DFT results

rev-vdW-DF2 run on triclinic ordered TaAs₁.₂₅P₀.₇₅ [P1, No. 1] (remark: doubtful: it includes the strain energy of another functional's geometry) finished: mixing energy relative to TaP₂ and TaAs₂ in the C2/m structure = 16.40 meV atom⁻¹
HISS run on Ta2As3P [P1] finished: mixing energy relative to TaP₂ and TaAs₂ in the C2/m structure = 9.419 meV atom⁻¹